First-principles data

r2SCAN+rVV10 predicts that nitrogen-modified NiSi(010) (initially bare, 7.1 adsorbed N/nm², Pnma indexing with b as the smallest lattice constant) (in-plane supercell area: 1.13 nm2) (remark: a rebuilt layer, which a real surface needn't reach; from a provisional projection; the starting surface has a lower form) has a mean N-Ni ICOHP for added N bonded to 2 Ni and 2 Si of -1.59 eV, an ICOBI N–Ni bond order averaged over added N with 2 Ni and 2 Si neighbors of 0.22, a mean N–Si bond ICOHP for added N coordinated by 2 Ni and 2 Si atoms of -8.66 eV and a mean Si–N bond order ICOBI for added N bonded to 2 Ni and 2 Si of 0.90.